DFT results

We ran DFT-r2SCAN on OsGa3 (P42/mnm) and found that its D_calc is 9.30 g/cm3, its energy relative to competing phases is -144 meV per atom and its cohesive energy (E_coh) is 4.45 eV per atom.